First-principles data

clean a-HfO₂ surface, MoF6 adsorbed, 1.19 nm² cell / transition-state theory on rev-vdW-DF2//r²SCAN+rVV10 (remark: this method missed its lab check on desorption; a lower, reacted state exists; includes a rearrangement of the surface; one patch of a glass that a learned potential made) / Arrhenius activation energy of molecular desorption at 250 °C 2.32 eV / 150 °C rate constant for desorption as the intact molecule, as log10(k/s⁻¹) -10.0 / 250 °C rate constant for desorption as the intact molecule, as log10(k/s⁻¹) -4.7 / 350 °C rate constant for desorption as the intact molecule, as log10(k/s⁻¹) -1.1 / 450 °C rate constant for desorption as the intact molecule, as log10(k/s⁻¹) 1.4
Cu (111), bare, reaction [C6H5N]H* + Al(iBu)3 → [C6H5N]Al(iBu)2* + isobutane (Al(iBu)3 = triisobutylaluminium) at a full inhibitor layer of aniline (bound by aniline → C6H6N* + ½ H2; 5.4 per nm²), 1.48 nm² cell / optB88-vdW//r²SCAN+rVV10 (remark: not checked against measurements; a lower path may exist; from a constrained structure, not a true saddle) / apparent activation energy relative to the separated reactants 6.07 eV / activation energy Ea referenced to the adsorbed state 7.01 eV
Ru (0001), bare, H2 adsorbed on a full inhibitor layer of methanethiol (bound by MeSH → CH3S* + ½ H2; 6.3 per nm²), 1.57 nm² cell, gas at 10 Pa / transition-state theory on r²SCAN+rVV10 (remark: this method missed its lab check on layers' densities and losses) / log10(equilibrium coverage) of the molecularly adsorbed species at 250 °C, as a fraction of sites and with reactions neglected -8.5
bare TiN(100), reaction [C4H9S]* + InMe3 → Me* + [C4H9S]InMe2 (InMe3 = trimethylindium) at a full inhibitor layer of butanethiol (bound by BuSH → C4H9S* + ½ H2; 5.6 per nm²), less one molecule per cell,, 1.78 nm² cell, gas at 10 Pa / transition-state theory on optB88-vdW//r²SCAN+rVV10 (remark: not checked against measurements; from a constrained structure, not a true saddle; the products lie above the transition state; the reference layer relaxed to a lower form; the top may be a constrained point on the way into the layer; with estimated vibrations) / log10 of the reaction probability at 250 °C -11.6
W (110), bare, reaction 2 SiC4H11O3* → SiC4H10O3* + C4H10 + SiH2O3* at a full inhibitor layer of butyltrihydroxysilane (bound by Si(nBu)(OH)3 → SiC4H11O3* + ½ H2; 5.4 per nm²), 1.48 nm² cell / transition-state theory on optB88-vdW//r²SCAN+rVV10 (remark: r2SCAN+rVV10 missed its lab check on layers' densities and losses; other bonds change too; the products may lie far above their lowest places; with estimated vibrations) / log kb (base 10, backward reaction, s⁻¹) at 250 °C -12.0
amorphous SiO2 with 4.1 OH per nm², reaction O-[C3H9Si]* + NiCp2 → O-Ni(C5H5)* + [C3H9Si]C5H5 (NiCp2 = bis(cyclopentadienyl)nickel) at a full inhibitor layer of (dimethylamino)trimethylsilane (bound by SiMe3(NMe2) + H* → SiC3H9* + C2H7N; 2.8 per nm²), less one molecule per cell,, 1.45 nm² cell, gas at 10 Pa / transition-state theory on rev-vdW-DF2//r²SCAN+rVV10 (remark: not checked against measurements; a higher saddle may lie on the way; an unconfirmed saddle; one patch of a glass that a learned potential made; the slab has a lower form; with estimated vibrations) / log10 of the forward rate constant from the adsorbed state (s⁻¹) at 250 °C -21.1